At the r²SCANh+SOC level, Na3AsS4 (space group Pmn21) shows a calculated minimum direct energy gap of 3.409 eV.
At the r²SCAN+D3(BJ)+SOC level, TiSTe (space group P-6m2) (on the lattice of MoSTe) (remark: doubtful) shows a net magnetic moment μ of 0.11 μB/atom.
According to DFT (PBEsol), Mg2ZrO4 (space group Imma) has an average volume per atom of 11.8 Å^3/atom.
According to hybrid DFT (HSE06), CaRuSi2 (space group P4/mmm) has a N(E) within ~0.2 eV of EF of 0.282 states/eV per atom, a Fermi-surface average of vF of 3.206 10⁵ m/s, a Hill-averaged shear modulus GH of 74.28 GPa, an E_VRH of 185.2 GPa, an elastic stiffness constant C11 of 236.2 GPa and an elastic stiffness constant C12 of 47.30 GPa.
At the DFT (PBEsol) level, cristobalite-type BAsO4 ((110) biaxial strain, ε = +2.4%) shows an E_strained − E_unstrained of 4.383 meV atom⁻¹ and a direction-averaged in-plane stress σip (positive for tension) of 2.827 GPa.
At the DFT (PBEsol) level, Zr2Cu3 (space group P4/nmm) shows an elastic stiffness constant C33 of 193.8 GPa, an elastic stiffness constant C44 of 63.04 GPa, a VRH Poisson's ratio of 0.344, an isotropic aggregate VP of 5.005 km s⁻¹, a polycrystalline transverse sound velocity of 2.440 km s⁻¹ and a θD from elastic constants of 325.9 K. In the lab, Zr2Cu3 (amorphous) shows a Debye temperature of 230 K (calorimetric).
At the OFR2 level, Ti7MnGe4 (space group C2/m) (under biaxial strain of +1.6% in the (001) plane, other dimensions fixed) shows a N(E) within ~0.4 eV of EF of 0.744 states/eV per atom.
According to hybrid DFT (HSE06), B4P2AsSb (space group Amm2) (at a pressure of 10 GPa) has a calculated band gap of 1.21 eV.